DFT results

Y6Ru2Al (Immm) | DFT-r2SCAN | ε2 at 0.5 eV excluding the intraband (Drude) term 63 | ε2 at 0.75 eV excluding the intraband (Drude) term 38 | ε2 at 1 eV excluding the intraband (Drude) term 35 | ε2 at 1.25 eV excluding the intraband (Drude) term 33 | ε2 at 1.5 eV excluding the intraband (Drude) term 28 | ε2 at 2 eV excluding the intraband (Drude) term 21
perovskite CaPdH3 | DFT-r2SCAN | ε2 at 0.5 eV excluding the intraband (Drude) term 8.0 | ε2 at 0.75 eV excluding the intraband (Drude) term 20 | ε2 at 1 eV excluding the intraband (Drude) term 6.6 | ε2 at 1.25 eV excluding the intraband (Drude) term 2.5 | ε2 at 1.5 eV excluding the intraband (Drude) term 1.2 | ε2 at 2 eV excluding the intraband (Drude) term 1.2
Rh3Zn7 (C2/m) | DFT-r2SCAN | ε2 at 0.5 eV excluding the intraband (Drude) term 49 | ε2 at 0.75 eV excluding the intraband (Drude) term 32 | ε2 at 1 eV excluding the intraband (Drude) term 32 | ε2 at 1.25 eV excluding the intraband (Drude) term 27 | ε2 at 1.5 eV excluding the intraband (Drude) term 22 | ε2 at 2 eV excluding the intraband (Drude) term 13
Ca2Ir4SnGe3 (P-4m2) | DFT-r2SCAN | ε2 at 0.5 eV excluding the intraband (Drude) term 52 | ε2 at 0.75 eV excluding the intraband (Drude) term 49 | ε2 at 1 eV excluding the intraband (Drude) term 31 | ε2 at 1.25 eV excluding the intraband (Drude) term 25 | ε2 at 1.5 eV excluding the intraband (Drude) term 28 | ε2 at 2 eV excluding the intraband (Drude) term 15
BaAuGa11 (C2/m) | DFT-r2SCAN | ε2 at 3 eV excluding the intraband (Drude) term 12 | ε2 at 5 eV excluding the intraband (Drude) term 2.9
Au8AlGe2 (Immm) | DFT-r2SCAN | ε2 at 0.5 eV excluding the intraband (Drude) term 106 | ε2 at 0.75 eV excluding the intraband (Drude) term 77 | ε2 at 1 eV excluding the intraband (Drude) term 66 | ε2 at 1.25 eV excluding the intraband (Drude) term 42 | ε2 at 1.5 eV excluding the intraband (Drude) term 33 | ε2 at 2 eV excluding the intraband (Drude) term 22
Rh2GaAl (Pmma) | DFT-r2SCAN | ε2 at 3 eV excluding the intraband (Drude) term 12 | ε2 at 5 eV excluding the intraband (Drude) term 4.9
UAl2Si (P4/mmm) | DFT-r2SCAN | ε2 at 0.5 eV excluding the intraband (Drude) term 42 | ε2 at 0.75 eV excluding the intraband (Drude) term 36 | ε2 at 1 eV excluding the intraband (Drude) term 41 | ε2 at 1.25 eV excluding the intraband (Drude) term 36 | ε2 at 1.5 eV excluding the intraband (Drude) term 27 | ε2 at 2 eV excluding the intraband (Drude) term 21
LaRhAl4 (Cmcm) | DFT-r2SCAN | ε2 at 0.5 eV excluding the intraband (Drude) term 47 | ε2 at 0.75 eV excluding the intraband (Drude) term 53 | ε2 at 1 eV excluding the intraband (Drude) term 42 | ε2 at 1.25 eV excluding the intraband (Drude) term 34 | ε2 at 1.5 eV excluding the intraband (Drude) term 29 | ε2 at 2 eV excluding the intraband (Drude) term 19
CeRh (Cmcm) | DFT-r2SCAN | ε2 at 3 eV excluding the intraband (Drude) term 23 | ε2 at 5 eV excluding the intraband (Drude) term 8.4
Ta3Ir4Ga (Pmmm) | DFT-r2SCAN | ε2 at 0.5 eV excluding the intraband (Drude) term 62 | ε2 at 0.75 eV excluding the intraband (Drude) term 33 | ε2 at 1 eV excluding the intraband (Drude) term 20 | ε2 at 1.25 eV excluding the intraband (Drude) term 15 | ε2 at 1.5 eV excluding the intraband (Drude) term 13 | ε2 at 2 eV excluding the intraband (Drude) term 20
Ti3VIn2 (P-3m1) | DFT-r2SCAN | ε2 at 0.5 eV excluding the intraband (Drude) term 36 | ε2 at 0.75 eV excluding the intraband (Drude) term 29 | ε2 at 1 eV excluding the intraband (Drude) term 28 | ε2 at 1.25 eV excluding the intraband (Drude) term 29 | ε2 at 1.5 eV excluding the intraband (Drude) term 26 | ε2 at 2 eV excluding the intraband (Drude) term 22
Zr5NbRh4 (P4/mmm) | DFT-r2SCAN | ε2 at 0.5 eV excluding the intraband (Drude) term 90 | ε2 at 0.75 eV excluding the intraband (Drude) term 63 | ε2 at 1 eV excluding the intraband (Drude) term 42 | ε2 at 1.25 eV excluding the intraband (Drude) term 31 | ε2 at 1.5 eV excluding the intraband (Drude) term 26 | ε2 at 2 eV excluding the intraband (Drude) term 16
CaZr4Pd5 (P4/mmm) | DFT-r2SCAN | ε2 at 0.5 eV excluding the intraband (Drude) term 103 | ε2 at 0.75 eV excluding the intraband (Drude) term 66 | ε2 at 1 eV excluding the intraband (Drude) term 38 | ε2 at 1.25 eV excluding the intraband (Drude) term 21 | ε2 at 1.5 eV excluding the intraband (Drude) term 15 | ε2 at 2 eV excluding the intraband (Drude) term 9.0
BaSn2Sb2 (R-3m) | r2SCAN+rVV10 | ε2 at 3 eV excluding the intraband (Drude) term 23 | ε2 at 5 eV excluding the intraband (Drude) term 5.5
La2ScAg (Imm2) | DFT-r2SCAN | ε2 at 0.5 eV excluding the intraband (Drude) term 108 | ε2 at 0.75 eV excluding the intraband (Drude) term 62 | ε2 at 1 eV excluding the intraband (Drude) term 42 | ε2 at 1.25 eV excluding the intraband (Drude) term 30 | ε2 at 1.5 eV excluding the intraband (Drude) term 22 | ε2 at 2 eV excluding the intraband (Drude) term 19
Nb3WIr4 (Pmmm) | DFT-r2SCAN | ε2 at 0.5 eV excluding the intraband (Drude) term 56 | ε2 at 0.75 eV excluding the intraband (Drude) term 37 | ε2 at 1 eV excluding the intraband (Drude) term 22 | ε2 at 1.25 eV excluding the intraband (Drude) term 14 | ε2 at 1.5 eV excluding the intraband (Drude) term 15 | ε2 at 2 eV excluding the intraband (Drude) term 24
YPt2GaSi (P4/nmm) | DFT-r2SCAN | ε2 at 3 eV excluding the intraband (Drude) term 7.5 | ε2 at 5 eV excluding the intraband (Drude) term 8.5
Sr2GaSi (Amm2) | DFT-r2SCAN | ε2 at 0.5 eV excluding the intraband (Drude) term 1.8 | ε2 at 0.75 eV excluding the intraband (Drude) term 6.2 | ε2 at 1 eV excluding the intraband (Drude) term 7.7 | ε2 at 1.25 eV excluding the intraband (Drude) term 11 | ε2 at 1.5 eV excluding the intraband (Drude) term 12 | ε2 at 2 eV excluding the intraband (Drude) term 16
TiTaMn2 (Fm-3m) | DFT-r2SCAN | ε2 at 0.5 eV excluding the intraband (Drude) term 29 | ε2 at 0.75 eV excluding the intraband (Drude) term 26 | ε2 at 1 eV excluding the intraband (Drude) term 10 | ε2 at 1.25 eV excluding the intraband (Drude) term 12 | ε2 at 1.5 eV excluding the intraband (Drude) term 17 | ε2 at 2 eV excluding the intraband (Drude) term 25
Ca2Au4Zn3 (Cmce) | DFT-r2SCAN | ε2 at 0.5 eV excluding the intraband (Drude) term 152 | ε2 at 0.75 eV excluding the intraband (Drude) term 76 | ε2 at 1 eV excluding the intraband (Drude) term 44 | ε2 at 1.25 eV excluding the intraband (Drude) term 30 | ε2 at 1.5 eV excluding the intraband (Drude) term 23 | ε2 at 2 eV excluding the intraband (Drude) term 13
Y5Ag2Sb (I4/mcm) | DFT-r2SCAN | ε2 at 3 eV excluding the intraband (Drude) term 6.9 | ε2 at 5 eV excluding the intraband (Drude) term 6.0
CaNi2Al (Pmmn) | DFT-r2SCAN | ε2 at 0.5 eV excluding the intraband (Drude) term 58 | ε2 at 0.75 eV excluding the intraband (Drude) term 29 | ε2 at 1 eV excluding the intraband (Drude) term 28 | ε2 at 1.25 eV excluding the intraband (Drude) term 25 | ε2 at 1.5 eV excluding the intraband (Drude) term 21 | ε2 at 2 eV excluding the intraband (Drude) term 14
RuRh6Pt5 (Immm) | DFT-r2SCAN | ε2 at 3 eV excluding the intraband (Drude) term 14 | ε2 at 5 eV excluding the intraband (Drude) term 4.1
Y2Rh5GaB2 (P4/mbm) | DFT-r2SCAN | ε2 at 3 eV excluding the intraband (Drude) term 13 | ε2 at 5 eV excluding the intraband (Drude) term 11
TiBi4 (Ibam) | r2SCAN+rVV10 | ε2 at 3 eV excluding the intraband (Drude) term 21 | ε2 at 5 eV excluding the intraband (Drude) term 5.7
ScFeRuP2 (I-4m2) | DFT-r2SCAN | ε2 at 3 eV excluding the intraband (Drude) term 13 | ε2 at 5 eV excluding the intraband (Drude) term 11
BaIr4Ge6 (Fmm2) | DFT-r2SCAN | ε2 at 3 eV excluding the intraband (Drude) term 19 | ε2 at 5 eV excluding the intraband (Drude) term 11
BaRhIrZn (R3m) | DFT-r2SCAN | ε2 at 3 eV excluding the intraband (Drude) term 11 | ε2 at 5 eV excluding the intraband (Drude) term 4.9
YTiRuSi2 (I-4m2) | DFT-r2SCAN | ε2 at 3 eV excluding the intraband (Drude) term 17 | ε2 at 5 eV excluding the intraband (Drude) term 7.5
Ac4IrBr5 (Immm) | r2SCAN+rVV10 | ε2 at 3 eV excluding the intraband (Drude) term 3.6 | ε2 at 5 eV excluding the intraband (Drude) term 4.3
MgPd8In2 (C2/m) | DFT-r2SCAN | ε2 at 0.5 eV excluding the intraband (Drude) term 83 | ε2 at 0.75 eV excluding the intraband (Drude) term 41 | ε2 at 1 eV excluding the intraband (Drude) term 34 | ε2 at 1.25 eV excluding the intraband (Drude) term 27 | ε2 at 1.5 eV excluding the intraband (Drude) term 23 | ε2 at 2 eV excluding the intraband (Drude) term 17